First-principles data

4-cation-layer unsupported (100) slab of anatase TiO$_2$ (space group I41/amd), pristine surface
functional: PBEsol on r2SCAN+rVV10 geometries
remark: not checked against measurements; these methods wrongly put other TiO2 phases below rutile
energy relative to the bulk rutile (P42/mnm) phase: 291.1 meV per cation
energy of the crystal that it was cut from relative to the bulk rutile (P42/mnm) phase: -63.4 meV per cation